Simulation summary

compound, space group, system, theory, cell volume per atom [Å³/atom]
WZnAl2, I-4m2, +1% biaxial strain in the (001) plane, r²SCAN+rVV10, 15
monoclinic ordered Sn0.75Ge0.25Se, #8, at 1 GPa, DFT (r2SCAN), 31
triclinic Ca2V2O7 (calcium vanadium oxide), #2, +3% uniaxial strain along [010], DFT (PBEsol), 13
rhombohedral BaBi2Te4 (barium bismuth telluride), #166, -, optB86b-vdW, 37